At the r²SCAN level, CuRuAl2 in #123 shows a formation enthalpy of -0.51 eV/atom. According to LDA, NiZn2In in #194 (remark: doubtful: it includes the strain energy of another functional's geometry) has a formation enthalpy of -0.08 eV/atom. According to PBEsol, Mg4Zn4Se7Te in P3m1 has a formation enthalpy of -0.86 eV/atom. At the r2SCAN-L level, Ba3RuS6 in R-3c (remark: doubtful: it includes the strain energy of another functional's geometry) shows a formation enthalpy of -1.37 eV/atom. According to rev-vdW-DF2, Tl2Te5 in #36 has a formation enthalpy of -0.04 eV/atom. At the LDA level, Mg3MnO4 in Pmmm shows a formation enthalpy of -2.58 eV/atom. According to PBEsol, Cr4NbGa3 in I4/mmm has a formation enthalpy of 0.03 eV/atom. According to MACE-MPA-0 (machine-learned potential), AgCuO in P21/m has a formation enthalpy of -0.34 eV/atom.